DFT results

Task: estimate the PBEsol molecular dynamics result for one impact of a neutral 5 eV H atom on reconstructed β-Si3N4(0001) surface, free of adsorbates (at normal incidence, lateral offsets 1.78 Å from N (0.8 Å down from the top) and 0.46 Å from Si (1.9 Å down from the top), surface at 0 K) (remark: not checked against measurements; one trajectory, not a mean).
Answer: number of the slab's bonds left broken 0.00